Calculated properties

compound, case, functional, remark, separation of the rhodium atom from its closest neighbor [Å]
interstitial Rh atom in a-SiC:H with 42% H, "in the +1 charge state, mean over the most stable site of each cell", r²SCAN, this method missed its lab check; the glass is a bond-switching model, 1.67